| formula | symmetry | theory | K0 [GPa] | observed |
|---|---|---|---|---|
| Li | Im-3m | SevenNet-0 (machine-learned potential) | 18 | bulk modulus = 12 GPa (bcc) |
| B3AlP3As | P3m1 | PET-MAD-S 1.6 (machine-learned potential) | 119 | - |
| In4PAs3 | P3m1 | GGA-PBE | 51 | - |
| fluorite-type CoSi2 | - | MACE-MPA-0 (machine-learned potential) | 194 | CoSi2 (Fm-3m): bulk modulus = 158 GPa (298 K, 660 Å film on Si(100), from fitted C11 and C12, Brillouin scattering) |
| YH2Cl | P6/mmm | GGA-PBEsol | 65 | - |
| CsCl-type RhMg | Pm-3m | r²SCAN | 130 | - |
| Ge3C | P3m1 | LDA | 105 | - |
| BiPSTe2 | R3m | LDA | 42 | - |